DFT results

Task: estimate the hybrid DFT (HSE06) result for monoclinic Pb6Se2S3 in C2, no. 5.
Answer: energy of mixing from Pb6S5 and Pb6Se5 in the C2/m structure 6.284 meV/atom